With HSE06, we obtain for Ag on Zn's site next to F on O's site in wurtzite ZnO (space group P63mc) (charge +1, spin 1/2, about Cs symmetry, nucleus: O with 4 Zn at 1.94 to 2.04 Å, 3.04 Å from the atom with the most spin) an a_iso(¹⁷O) of -9.44 MHz, an axial component of the ¹⁷O hyperfine tensor, (A∥ − A_iso)/2 of -2.31 MHz, a ¹⁷O CQ of -0.38 MHz, a η of 0.42, a site spin magnetisation (Voronoi-cell integration) of 0.015 electrons and an atomic s spin population ρs (PAW sphere) of 0.001 electrons.
With r2SCAN+rVV10, we obtain for the reaction Ta-O + HBr → Ta-Br + H-O of one molecule with one Ta-O bond in amorphous Ta2O5 (at one 1.9 Å bond picked as typical, with the attacked Ta bonded to 6 O, and the leaving O to 3 Ta at angles of 125° and 140° to the bond) (remark: a learned potential made the glass; other bonds change too; the molecule splits at another bond first; the attacked bond doesn't fully break) a zero-point vibrational energy correction to the reaction energy (isolated molecule and bare glass as reactants) of 0.18 eV.
Calculations on the reaction Ir(hfac)(CO)2* + H* → Ir(CO)2* + Hhfac* on Ir(100) (Hhfac: hexafluoroacetylacetone (enol), hfac: hexafluoroacetylacetonate) with harmonic transition-state theory on RPBE//rev-vdW-DF2 (remark: the saddle is only one stage's, and another may be higher; the barrier may be too low, as DFT didn't follow the whole path; DFT didn't follow the whole path) yield a log10 of the forward rate constant in s⁻¹ at 200 °C, per site at unit coverages of 2.9, a log10 of the forward rate constant in s⁻¹ at 300 °C, per site at unit coverages of 4.8, a log10 of the forward rate constant in s⁻¹ at 400 °C, per site at unit coverages of 6.1 and a base-10 logarithm of the per-site reverse rate constant in s⁻¹ at 300 °C and unit coverages of 0.0.
With binary-encounter-Bethe (BEB) theory on G0W0 levels//ωB97X-D3(BJ), we obtain for gaseous CCl2Br (name: bromodichloromethyl radical) (remark: not checked against measurements) an electron-impact ionisation rate coefficient for Maxwellian electrons at kT = 2 eV of 3.4e-16 m³/s, an electron-impact ionisation rate coefficient for Maxwellian electrons at kT = 3 eV of 2.8e-15 m³/s, an electron-impact ionisation rate coefficient for Maxwellian electrons at kT = 5 eV of 1.8e-14 m³/s and an electron-impact ionisation rate coefficient for Maxwellian electrons at kT = 10 eV of 9.3e-14 m³/s.